Computed values

Q: What does HSE06-D3(BJ)//r2SCAN+rVV10 with a ωB97M-V cluster correction give for the etch step (*Ge)2(*GeI)GeI + I(g) → (*Ge)2GeI2 + *GeI• (I• breaking the Ge-Ge dimer bond) on germanium (100)-(2×1) with a single iodine on each dimer atom (1.28 nm² cell) (remark: r2SCAN+rVV10 missed its lab check on barriers; a barrierless path may exist; its electronic state is in doubt; semilocal DFT tends to lower or remove radicals' barriers)?
A: The activation barrier (from the adsorbed state) is 1.40 eV and the overall barrier (largest rise from any state to a later one) is 1.40 eV.